According to r²SCAN+rVV10, ordered ThSe1.5S0.5 (P21/m, monoclinic) has a shear modulus of 39 GPa. According to DFT-PBE, orthorhombic TbCrO3 has a shear modulus of 93 GPa and a Young's modulus of 240 GPa. According to r²SCAN+rVV10, PrThAsTe (R3m, rhombohedral) has a shear modulus of 36 GPa and a Young's modulus of 94 GPa. At the DFT-r2SCAN level, Re2P (Pnma, orthorhombic) shows a shear modulus of 197 GPa and a Young's modulus of 489 GPa. At the DFT-r2SCAN level, YNi2 (P6/mmm, hexagonal) shows a shear modulus of 42 GPa and a Young's modulus of 112 GPa. According to DFT-r2SCAN, ordered W0.25Mo0.75O2 (P1, triclinic) has a shear modulus of 114 GPa and a Young's modulus of 296 GPa. According to DFT-r2SCAN, CdSO4 (P3121, trigonal) has a shear modulus of 26.7 GPa and a Young's modulus of 66 GPa. According to DFT-r2SCAN, RhPd2Be2 (I4/mmm) has a shear modulus of 79 GPa and a Young's modulus of 210 GPa. According to DFT-r2SCAN, VCo (Pm-3m, cubic) has a shear modulus of 106 GPa and a Young's modulus of 271 GPa. According to DFT-r2SCAN, Y4Se5S (Pmc21) has a shear modulus of 39 GPa and a Young's modulus of 100 GPa. At the DFT-r2SCAN level, CeOF2 (P63/mmc) shows a shear modulus of 51 GPa and a Young's modulus of 140 GPa. At the DFT-r2SCAN level, antiperovskite Fe3PtN shows a shear modulus of 73 GPa and a Young's modulus of 197 GPa. According to DFT-r2SCAN, ScNbVB6 (P-6m2) has a shear modulus of 230 GPa and a Young's modulus of 525 GPa. According to DFT-PBE, ZnO has a shear modulus of 42 GPa and a Young's modulus of 113 GPa. Measurements on it find a shear modulus of 43 GPa (wurtzite, Voigt average from measured single-crystal stiffnesses) and a Young's modulus of 127 GPa. At the DFT-r2SCAN level, LiAl2SbO6 (R-3, rhombohedral) shows a shear modulus of 122 GPa and a Young's modulus of 304 GPa. At the DFT-r2SCAN level, C14 ZrMn2 (non-spin-polarized) shows a shear modulus of 24 GPa and a Young's modulus of 68 GPa. According to DFT-r2SCAN, ZrPtGe (Pnma, orthorhombic) has a shear modulus of 88 GPa and a Young's modulus of 228 GPa. At the DFT-r2SCAN level, Mg2RuZn (Fm-3m, cubic) shows a shear modulus of 31 GPa and a Young's modulus of 84 GPa. At the DFT-r2SCAN level, Ru2MnSb (P4/mmm) shows a shear modulus of 99 GPa and a Young's modulus of 255 GPa. According to r²SCAN+rVV10, ordered TlI0.5Br0.5 (R-3m, rhombohedral) has a shear modulus of 7 GPa and a Young's modulus of 18 GPa. According to DFT-r2SCAN, ThO (Fm-3m, cubic) has a shear modulus of 83 GPa and a Young's modulus of 215 GPa. At the DFT-PBE level, Gd3Mg (I4/mmm) shows a shear modulus of 19 GPa and a Young's modulus of 48 GPa. At the DFT-r2SCAN level, LiRh (P-6m2, hexagonal) shows a shear modulus of 51 GPa and a Young's modulus of 133 GPa. At the r²SCAN+rVV10 level, B1 CaTe shows a shear modulus of 27.4 GPa and a Young's modulus of 67.5 GPa.